Computed values

* rhombohedral ordered Hg0.4Zn0.6S0.2Se0.8 (R3m): Stillinger-Weber (force field) volume 24.3 Å³ per atom
* In2Se (Fmm2), at 1.5 GPa: DFT (r2SCAN) volume 26.4 Å³ per atom
* MoCrPt6 (P4/mmm), +2% biaxial strain in the (100) plane: MACE-MPA-0 (machine-learned potential) volume 15.7 Å³ per atom
* monoclinic ordered NaBa0.5Sr0.5BO3 (Cm): DFT (PBEsol) volume 12.8 Å³ per atom
* orthorhombic RbCuCaS2 (Cmme): PET-OMAD-S (machine-learned potential) volume 28.1 Å³ per atom
* rhombohedral BaBi2HfO6 (R3): PET-MAD-S 1.6 (machine-learned potential) volume 16.3 Å³ per atom
* tetragonal K2Na2PoSe (P4/nmm): DFT-LDA volume 30.4 Å³ per atom
* orthorhombic GdRhGa (Cmcm): DFT (PBEsol) volume 18.9 Å³ per atom
* rhombohedral Na4CuP2 (R-3m): DFT (r2SCAN) volume 23.7 Å³ per atom
* chalcopyrite CdGeAs2 (I-42d): AM05 volume 25.3 Å³ per atom
* tetragonal Ca2VInAl2S8 (P-42m): r2SCAN+rVV10 volume 22.6 Å³ per atom
* monoclinic V2Mo2O7 (C2/m): DFT (r2SCAN) volume 12.3 Å³ per atom